DFT results

## NbZrN(101) surface in No. 129, 9.1 Å slab
DFT-HSE06 results
workfunction: 3.86 eV

## Fe3CrNb2(10-10) surface in No. 194, 12.5 Å slab
DFT-r2SCAN results
remark: doubtful
workfunction: 4.22 eV

## Zn6Pd3La2(10-10) surface in No. 189, 13.2 Å slab
DFT-PBEsol results
workfunction: 3.69 eV

## IrCr(101) surface in No. 123, 8.6 Å slab
DFT-PBEsol results
workfunction: 5.21 eV

## BiUTe(101) surface in No. 129, 7.8 Å slab
DFT (LDA) results
workfunction: 4.46 eV

## Au5Pd6Fe(010) surface in No. 65, 17.9 Å slab
DFT-r2SCAN results
workfunction: 5.18 eV

## ErFe2B2 in I4/mmm, (100) surface, 3.6 Å film
DFT-PBEsol results
workfunction: 3.08 eV

## CoMoGe(001) surface in No. 62, 13.9 Å slab
r²SCAN+rVV10 results
workfunction: 4.52 eV

## AlZnFe2(100) surface in No. 119, 3.6 Å slab
DFT-r2SCAN results
workfunction: 3.97 eV

## Nb2FeS6, neutral S-site vacancy (V_S) (site 1 of 3) in a sheet, 27 atoms/cell
DFT-PBEsol results
workfunction: 5.40 eV

## TiTaMoAl in P4mm, (110) surface, 6.9 Å film
rev-vdW-DF2 results
workfunction: 4.94 eV

## RuNbGe(11-20) surface in No. 187, 10.6 Å slab
vdW-DF-cx results
workfunction: 4.57 eV

## GaIn2Mg3Ca3, (10-10) film, ~14 Å thick, indexed on the ordered crystal's axes, outermost Ca replaced by Ba
GAM results
workfunction: 2.53 eV

## NbCoAl in Pnma, (010) surface, 5.8 Å film
DFT-PBEsol results
workfunction: 4.63 eV

## InTa2Se2S2(100) surface in No. 44, 8.5 Å slab
r²SCAN+SOC results
workfunction: 4.14 eV

## AlNb4GeC2(11-20) surface in No. 187, 4.7 Å slab
DFT-HSE06 results
workfunction: 3.89 eV

## Sr2NiGe2 in C2/m, (010) surface, 4.3 Å film
DFT-PBEsol results
workfunction: 2.52 eV

## Ag3PtMg2O6, (010) film, thickness ≈ 14 Å, indexed as {11-20} in the underlying hexagonal cell, Ba substituted for the outermost Mg
DFT-r2SCAN results
workfunction: 2.60 eV

## SnNb2Hf(100) surface in No. 11, 4.2 Å slab
r²SCAN+SOC results
workfunction: 3.99 eV

## Rh3Pu(111) surface in No. 221, 4.5 Å slab
DFT-PBEsol results
workfunction: 4.03 eV

## AlCuAg2Sc4(11-20) surface in No. 166, 9.5 Å slab
DFT-PBEsol results
workfunction: 3.67 eV

## ScHfZr2 in Pnma, (001) surface, 12.8 Å film
v2-sregTM results
workfunction: 3.28 eV

## Cu2YAs2(11-20) surface in No. 164, 6.0 Å slab
DFT-HSE06 results
workfunction: 4.53 eV

## Cu3In in P63/mmc, (0001) surface, 10.7 Å film
PBEsol+D3(BJ) results
workfunction: 4.69 eV

## Zn4AgAu5(110) surface in No. 123, 8.6 Å slab
DFT-r2SCAN results
workfunction: 4.73 eV

## In5PtY3(10-10) surface in No. 189, 12.8 Å slab
HSEsol results
workfunction: 3.74 eV

## Ir3U(111) surface in No. 221, 9.2 Å slab
DFT-PBEsol results
workfunction: 4.32 eV

## TiPd, (010) film, about 11 Å thick (on the ordered crystal's own axes), with Au for the outermost Pd
DFT-PBEsol results
workfunction: 4.66 eV

## PdRhScMg(110) surface in No. 216, 8.9 Å slab
DFT-HSE06 results
workfunction: 4.01 eV

## Ti2Co3Al2 in R3m, (11-20) surface, 5.5 Å film
DFT-r2SCAN results
remark: doubtful: the cells may differ in a second way, such as a distortion that only some of them made, so their differences needn't come from the stated change
workfunction: 3.61 eV

## Ag2AuPt(11-20) surface in No. 166, 5.6 Å slab
DFT-PBEsol results
workfunction: 4.66 eV

## InMoHf2(110) surface in No. 123, 4.8 Å slab
DFT-PBEsol results
workfunction: 4.40 eV